Computed values

compound  case  theory  remark  equilibrium charge state for EF = E_VBM of 4H-SiC [e]  stable defect charge in the n-type limit (EF = E_CBM) of 4H-SiC [e]
interstitial O near the interface of SiO₂ on the polar faces of 4H-SiC  0.7 Å into the amorphous SiO2 from interface 1, the Si face, (0001), of 4H-SiC against SiO2, bonded to 1 C + 1 Si at charge +2, bonded to 1 Si at charge -2  HISS  one site in one model; shallow levels aren't counted  2  0.00